Computed values

A15 Nb3Ge, W_{Nb}, site fraction 1/24 by r²SCAN+rVV10 (remark: doubtful) → mean density of states in a window of roughly ±0.4 eV centred on EF 0.895 states/eV per atom
TiMo3N4 [P63/mmc] by RPBE → mean density of states in a window of roughly ±0.4 eV centred on EF 0.458 states/eV per atom
Zr3Ta4C7 [C2/m], P_{C} (next to 6 Ta), 7.14% P doping by PBEsol → mean density of states in a window of roughly ±0.4 eV centred on EF 0.294 states/eV per atom
Si2GeSn [R3m], V_{Ge}[0], calculated in a cell of 28 atoms by PBEsol → mean density of states in a window of roughly ±0.4 eV centred on EF 0.216 states/eV per atom
HfTaCN [R3m], C_{N}[0], calculated in a cell of 28 atoms by PBE → mean density of states in a window of roughly ±0.4 eV centred on EF 0.271 states/eV per atom
epsilon-Ag3Sn [Pmmn], Cd substituting for Ag (site 2 of 2), 1 in 24 by WC → mean density of states in a window of roughly ±0.4 eV centred on EF 0.284 states/eV per atom
MoP [P6_3/mmc] by LAK → mean density of states in a window of roughly ±0.4 eV centred on EF 0.380 states/eV per atom
Heusler FeCo2In [Fm-3m], Cu_{Co}, site fraction 1/16 by PBEsol (remark: doubtful: the average over energy may be far from the value at the Fermi level itself, and can even change the other way) → mean density of states in a window of roughly ±0.4 eV centred on EF 0.635 states/eV per atom, spin polarisation of the electronic states near the Fermi level -35.31 %
PdHf2 [Fm-3m], O_{i}[0], calculated in a cell of 24 atoms by AM05 → mean density of states in a window of roughly ±0.4 eV centred on EF 1.225 states/eV per atom
Pt3PdGeSi3 [Pm], As_{Si} (next to 2 Pd, 4 Pt and 2 Si), ε_biaxial = +1.5%, strain plane (100) in the ordered-cell basis, As doping level 16.7% by LAK → mean density of states in a window of roughly ±0.4 eV centred on EF 0.290 states/eV per atom
Ti8C5 [R-3m] by r2SCAN → mean density of states in a window of roughly ±0.4 eV centred on EF 0.458 states/eV per atom
Ba7Ga4As9 [Pmmn], V_{As}[0] (site 5 of 5), calculated in a cell of 40 atoms by AM05 → mean density of states in a window of roughly ±0.4 eV centred on EF 0.106 states/eV per atom
CaCuP [P63/mmc] by optB88-vdW (remark: doubtful) → mean density of states in a window of roughly ±0.4 eV centred on EF 0.110 states/eV per atom
AgAlTe2 [R-3m], Sb substituting for Te, 1 in 14 by r2SCAN → mean density of states in a window of roughly ±0.4 eV centred on EF 0.326 states/eV per atom
Co3NiSi8 [I4/mmm], neutral Ni interstitial, 24-atom cell by AM05 → mean density of states in a window of roughly ±0.4 eV centred on EF 0.235 states/eV per atom
NbWMo2S8 [P3m1] by PBE+D3(BJ) → mean density of states in a window of roughly ±0.4 eV centred on EF 0.188 states/eV per atom
K2NiF4-type Sr2VO4, Fe_{V}, site fraction 1/5 by r²SCAN+rVV10 → mean density of states in a window of roughly ±0.4 eV centred on EF 0.192 states/eV per atom, spin polarisation of the electronic states near the Fermi level 76.60 %, net spin magnetic moment per cell 7.717 μB, highest spin magnetic moment among all atomic sites 3.826 μB
TaNbN2 [Pmm2], -1% biaxial epitaxial strain on (010), i.e. {11-20} referred to the hexagonal parent cell by LAK → mean density of states in a window of roughly ±0.4 eV centred on EF 0.050 states/eV per atom
Mg5Pb [P-62m] by optB88-vdW → mean density of states in a window of roughly ±0.4 eV centred on EF 0.414 states/eV per atom
Zr2Ti2Si3Ge [P1] by r2SCAN → mean density of states in a window of roughly ±0.4 eV centred on EF 0.378 states/eV per atom
SnSi5C4Ge2 [P3m1] by PBEsol → mean density of states in a window of roughly ±0.4 eV centred on EF 0.159 states/eV per atom
BaNbO3 [Pm-3m] by LDA → mean density of states in a window of roughly ±0.4 eV centred on EF 0.233 states/eV per atom
RhCu2Al2 [R3m], Si_{Al} (next to 6 Al, 3 Cu and 3 Rh), 7.14% Si doping by r2SCAN → mean density of states in a window of roughly ±0.4 eV centred on EF 0.446 states/eV per atom
MgSnSb2 [R3m], In_{Sn}, site fraction 1/7 by WC (remark: doubtful) → mean density of states in a window of roughly ±0.4 eV centred on EF 0.245 states/eV per atom